First-principles data

formula	space group	case	theory	remark	result
Mo2GaC MAX phase	-	-	HISS	-	electronic density of states near the Fermi level (within about 0.2 eV) 0.426 states/eV per atom
Y2CoAg	P4/mmm	-	HSE06	-	electronic density of states near the Fermi level (within about 0.2 eV) 0.513 states/eV per atom; spin polarisation near the Fermi level 11.32 %; maximum site-projected spin moment 1.627 μ_B
yttrium hafnium nitride (Y5HfN6)	C2/m, monoclinic	(010) facet, 5.1 Å film	optB88-vdW	-	electronic density of states near the Fermi level (within about 0.2 eV) 0.275 states/eV per atom
IrRh2In4 intermetallic	-	(10-11) film, about 8 Å thick (on the ordered crystal's own axes), with Pb for the outermost In	HSE06	-	electronic density of states near the Fermi level (within about 0.2 eV) 0.421 states/eV per atom
magnesium cadmium tin selenide (MgCd2Sn2Se5)	R3m, rhombohedral	-	r2SCAN-L	-	electronic density of states near the Fermi level (within about 0.2 eV) 0.030 states/eV per atom
Ti2VC2	C2/m	(001) surface, 22.1 Å film	r²SCAN	-	electronic density of states near the Fermi level (within about 0.2 eV) 0.607 states/eV per atom
U2Ru2Sn intermetallic	P4/mbm, tetragonal	(100) facet, 3.7 Å film	r²SCAN	-	electronic density of states near the Fermi level (within about 0.2 eV) 2.456 states/eV per atom
LaYPd2In4 intermetallic	Amm2, orthorhombic	(010) facet, 4.6 Å film	r2SCAN+D3(BJ)-ATM	doubtful	electronic density of states near the Fermi level (within about 0.2 eV) 0.476 states/eV per atom
zirconium niobium nickel phosphide (ZrNbNiP)	P21/m, monoclinic	(010) facet, 8.9 Å film	HISS	-	electronic density of states near the Fermi level (within about 0.2 eV) 0.584 states/eV per atom
TiZrTaSe6	R3	-	LDA	-	electronic density of states near the Fermi level (within about 0.2 eV) 0.435 states/eV per atom
Hf2ZrNbN4	R-3m	(11-20) surface, 4.7 Å film	HSE06	-	electronic density of states near the Fermi level (within about 0.2 eV) 0.481 states/eV per atom
Nb3Al2 intermetallic	P4/mbm, tetragonal	(100) facet, 10.4 Å film	r2SCAN+SOC	-	electronic density of states near the Fermi level (within about 0.2 eV) 0.719 states/eV per atom
barium silver vanadium sulfide (BaAg2VS4)	I222, orthorhombic	(010) facet, 7.0 Å film	PBEsol	-	electronic density of states near the Fermi level (within about 0.2 eV) 0.414 states/eV per atom; spin polarisation near the Fermi level 99.89 %; maximum site-projected spin moment 0.867 μ_B
Sc3SiSe(100) surface	P21/m, monoclinic	14.9 Å film	LDA	-	electronic density of states near the Fermi level (within about 0.2 eV) 1.153 states/eV per atom
scandium phosphide (Sc3P)	Pnma, orthorhombic	(010) facet, 8.3 Å film	LDA	-	electronic density of states near the Fermi level (within about 0.2 eV) 1.242 states/eV per atom
BaAg2Sn2	I4/mmm	(100) surface, 9.6 Å film	r2SCAN+SOC	-	electronic density of states near the Fermi level (within about 0.2 eV) 0.413 states/eV per atom